Simulation summary

When interstitial O next to interstitial O in HfO2 [Pca21] (charge -1, spin 1/2, about C1 symmetry, nucleus: O with 1 O at 2.01 Å and 3 Hf at 2.05 to 2.29 Å, part of the defect, 2.01 Å from the atom with the most spin) is calculated with DFT-HSE06 (remark: this charge is never the stable one; the electron may be partly the host's own), the principal ¹⁷O hyperfine value (smallest in size) is -25.8 MHz, the principal ¹⁷O hyperfine value (middle in size) is -26.3 MHz, the principal ¹⁷O hyperfine value (largest in size) is -210 MHz and the core-polarization part of the isotropic ¹⁷O hyperfine coupling is 52.1 MHz.
We ran RPBE//r²SCAN+rVV10 on the etch step (*O)3SiF + HF(g) + HF(g) → (*O)2SiF2 + *OH + HF(g) (HF breaking the Si-O back bond, with a second HF as the proton's relay) on NH2-terminated α-cristobalite SiO2(101) at 4.9 NH2 nm⁻² (1.63 nm² cell) (remark: not checked against measurements; a better way to the gas may need less; the surface is metastable, as it has a lower form) and found that its desorption energy of the gaseous product is 0.33 eV.